Computed values

According to HSE, Cu3O2(BO3) (No. 14) has an optical dielectric constant of 6.68, an index of refraction (n) of 2.59, a birefringence Δn of 1.329, a sub-bandgap reflectance of 0.196 and an electronic polarisability of 14.0 Å³ per formula unit.
According to r²SCAN, CaTiN2 (No. 59) has an optical dielectric constant of 7.52, an ε_ionic of 21.6, an index of refraction (n) of 2.74, a birefringence Δn of 0.203, a sub-bandgap reflectance of 0.217 and an electronic polarisability of 8.73 Å³ per formula unit.
At the HSE level, hexagonal tungsten silicide shows an optical dielectric constant of 23.8, an index of refraction (n) of 4.88, a birefringence Δn of 0.124, a sub-bandgap reflectance of 0.436 and an electronic polarisability of 8.44 Å³ per formula unit. Measurements on WSi2 (C11b, I4/mmm) find a refractive index of 3.369 (single crystal, at 400 nm, along c, reflectivity and ellipsometry).
At the r2SCAN+U and HSE06 level, CaYMo2O8 (I-4) shows an optical dielectric constant of 4.27, an ε_ionic of 10.7, an index of refraction (n) of 2.07, a birefringence Δn of 0.011, a sub-bandgap reflectance of 0.121 and an electronic polarisability of 18.9 Å³ per formula unit.
According to HSE, SrZnHf2N4 (No. 63) has an optical dielectric constant of 7.11, an index of refraction (n) of 2.67, a birefringence Δn of 0.159, a sub-bandgap reflectance of 0.207 and an electronic polarisability of 16.6 Å³ per formula unit.
According to HSE, FePtGaO6 (No. 163) has an optical dielectric constant of 39.0, an index of refraction (n) of 6.25, a birefringence Δn of 2.401, a sub-bandgap reflectance of 0.524 and an electronic polarisability of 20.7 Å³ per formula unit.
At the r²SCAN level, Sr3La4O9 (No. 146) shows an optical dielectric constant of 3.79, an ε_ionic of 32.6, an index of refraction (n) of 1.95, a birefringence Δn of 0.011, a sub-bandgap reflectance of 0.103 and an electronic polarisability of 34.3 Å³ per formula unit.
According to r2SCAN and r2SCAN+rVV10, BaSrAuP (No. 216) has an optical dielectric constant of 15.6, an ε_ionic of 16.8, an index of refraction (n) of 3.94, a birefringence Δn of 0.000, a sub-bandgap reflectance of 0.355 and an electronic polarisability of 22.2 Å³ per formula unit.
According to HSE, post-perovskite magnesium metagermanate (No. 63) has an optical dielectric constant of 3.56, an index of refraction (n) of 1.89, a birefringence Δn of 0.093, a sub-bandgap reflectance of 0.094 and an electronic polarisability of 5.00 Å³ per formula unit. In the lab, MgGeO3 (phase not stated) shows a refractive index of 1.755 (at 589 nm, middle principal value).
According to r²SCAN, Na3NpO4(OH)2 (No. 43) has an optical dielectric constant of 2.87, an ε_ionic of 6.50, an index of refraction (n) of 1.69, a birefringence Δn of 0.051, a sub-bandgap reflectance of 0.066 and an electronic polarisability of 13.9 Å³ per formula unit.
At the r2SCAN+U and PBEsol+U level, Ba2CrSnO6 (I4/mmm) shows an optical dielectric constant of 6.55, an ε_ionic of 22.3, an index of refraction (n) of 2.56, a birefringence Δn of 0.208, a sub-bandgap reflectance of 0.192 and an electronic polarisability of 20.3 Å³ per formula unit.
According to HSE, zinc monosulfide (ZnS) (No. 156) has an optical dielectric constant of 5.14, an index of refraction (n) of 2.27, a birefringence Δn of 0.004, a sub-bandgap reflectance of 0.150 and an electronic polarisability of 5.42 Å³ per formula unit. Measurements on ZnS (phase not stated) find an electronic permittivity of 5.14 (298 K) and a refractive index of 2.4 (approximate). Measurements on ZnS (wurtzite, P63mc) find a size of the birefringence of 0.004 (single crystal, at 1400 nm).
At the r²SCAN level, spinel ZnSc2S4 shows an optical dielectric constant of 6.79, an ε_ionic of 8.59, an index of refraction (n) of 2.61, a birefringence Δn of 0.000, a sub-bandgap reflectance of 0.198 and an electronic polarisability of 22.7 Å³ per formula unit.
At the HSE level, Fe2OF3 (Amm2) shows an optical dielectric constant of 3.35, an index of refraction (n) of 1.83, a birefringence Δn of 0.275, a sub-bandgap reflectance of 0.086 and an electronic polarisability of 7.30 Å³ per formula unit.
At the HSE level, chalcopyrite BeSnN2 shows an optical dielectric constant of 5.79, an index of refraction (n) of 2.41, a birefringence Δn of 0.038, a sub-bandgap reflectance of 0.170 and an electronic polarisability of 6.46 Å³ per formula unit.
At the HSE level, Na2SbF5 (P212121) shows an optical dielectric constant of 2.12, an index of refraction (n) of 1.46, a birefringence Δn of 0.037, a sub-bandgap reflectance of 0.035 and an electronic polarisability of 7.90 Å³ per formula unit. In experiments on it, the refractive index is 1.467 (at 589 nm, middle principal value).